Simulation summary

a learned potential, quasi-harmonic to first order, on a structure that the potential relaxed and DFT didn't predicts that hexagonal RuNi2MgB2 in No. 180 has a direction-averaged linear CTE at 300 K (MLIP) of 10.6 10⁻⁶/K, a mean α_L (ML potential, 300–1000 K) of 12.0 10⁻⁶/K, a mean Grüneisen constant at 300 K using a machine-learned force field of 1.91, a thermal pressure coefficient at 300 K from a machine-learning potential of 6.09 MPa/K, a MLIP-predicted coefficient of thermal expansion α_a at 300 K of 14.6 10⁻⁶/K and a linear thermal expansivity parallel to b at T = 300 K (machine-learned force field) of 14.6 10⁻⁶/K.

r²SCAN+rVV10 predicts that trigonal Sn2TlF7 in No. 149 has a magnetization M of 0.0 μB/atom.

r²SCAN+rVV10 predicts that trigonal Be2CuCa2As3 in No. 156 has a magnetization M of 0.0 μB/atom.

PBEsol predicts that monoclinic NaAsF4 in No. 5 has a magnetization M of 0.0 μB/atom.

r2SCAN predicts that rhombohedral YKTe2 in No. 166 has a lightest principal electron mass of 0.45 m0, a m*_e along the heaviest axis of 0.81 m0, a m*_DOS,e of 1.478 m0, a vertical energy gap from the conduction band edge to the next band up of 2.00 eV, a hole effective mass in the lightest direction of 0.395 m0 and a m_h* along the heaviest direction of 2.785 m0.

r2SCAN predicts that tetragonal Cu2Sr3O4Br2 in No. 139 has a smallest principal value of ħω_p of 0.04 eV, a solar absorption efficiency of a flat surface of 72 %, a plasmonic figure of merit −ε′/ε″ at 633 nm of 0.00, a reflectivity at 633 nm of 11 % and a visible light transmittance of a film 10 nm thick of 89 %.

r2SCAN predicts that cubic GaAu in No. 198 has an E_f of -0.1 eV atom⁻¹.

r²SCAN, for the best-conducting or the mean polarisation gives cubic ZnPtSb in No. 216 a first plasmon energy E_p (best-conducting or mean polarisation) of 14.90 eV.

r²SCAN+rVV10 predicts that RaPoO3 in I4/mcm has an average volume per atom of 17 Å3/atom.

r2SCAN gives tetragonal Rh2KP2 in No. 139 a r2SCAN electron-phonon resistivity at 300 K in the lowest-resistivity direction of 13.56 μΩ·cm, a resistivity ratio of the least conductive to the most conductive direction at the r2SCAN level of 20.79, a ρ_ph(77 K) from Ziman's resistivity formula of 2.38 μΩ·cm, a r2SCAN phonon-limited TCR at 300 K of 0.39 % per K, an electron transport lifetime τ_tr at 300 K (Drude model, r2SCAN) of 20.0 fs and a ħω_p (r²SCAN) of 3.51 eV.

r²SCAN+D4 gives BiThO3(IO3) in P21/c a min. optical phonon freq. (Γ point) of 41 cm⁻¹, a maximum zone-center phonon frequency with LO-TO splitting of 787 cm⁻¹ and a minimum principal static dielectric constant ε_s,min of 19.41.

r²SCAN, for one domain at 0 K predicts that LaYO2Se in P3m1 has an absolute c-axis piezoelectric strain coefficient d_33 of 1.1 pC/N.

r2SCAN predicts that Mg7HgTa4O18 in P3 has a crystallographic density D_x of 6.86 g/cc, an energy relative to competing phases of 27 meV atom⁻¹ and a cohesive energy of 6.08 eV atom⁻¹.

r²SCAN+rVV10 gives cubic LiRb2SbCl6 in No. 225 a magnetization M of 0.0 μB/atom.

HSE06 predicts that tetragonal TlBC4N4 in No. 88 has a calculated minimum direct energy gap of 6.26 eV.

r2SCAN predicts that rhombohedral VCu3Te3Se in No. 160 has a crystallographic density D_x of 5.90 g/cc, an energy relative to competing phases of 2 meV atom⁻¹ and a cohesive energy of 3.58 eV atom⁻¹.